Calculated properties

TASK run on InAl2AsSb2 [Imm2] finished: conduction-band effective mass = 0.19 m_0